First-principles data

hexagonal Sr$_2$NiZn$_2$As$_3$ (P6$_3$/mmc) | r2SCAN meta-GGA | μ$_{0M}$: 0.018 T | spin polarization of the density of states at the Fermi level: -59 %
orthorhombic VP$_4$O$_{12}$ (Pbcn) | r²SCAN+U | μ$_{0M}$: 0.050 T
monoclinic V$_3$Ni$_7$ (C2/m) | r2SCAN meta-GGA | μ$_{0M}$: 0.32 T | spin polarization of the density of states at the Fermi level: 24 %
monoclinic Ca$_4$InGa (C2/c) | r2SCAN meta-GGA | μ$_{0M}$: 0.036 T | spin polarization of the density of states at the Fermi level: -54 %
tetragonal VFePt$_2$ (P4/mmm) | r2SCAN meta-GGA | μ$_{0M}$: 0.20 T | spin polarization of the density of states at the Fermi level: -57 %
Ce$_2$Hf$_2$O$_7$ pyrochlore | r²SCAN+U | μ$_{0M}$: 0.15 T
tetragonal FeNiPdPt (I-4m2) | r2SCAN meta-GGA | μ$_{0M}$: 1.06 T | spin polarization of the density of states at the Fermi level: -73 %
hexagonal Ti$_2$AuAl$_3$ (P6$_3$/mmc) | r2SCAN meta-GGA | μ$_{0M}$: 0.19 T | spin polarization of the density of states at the Fermi level: -43 %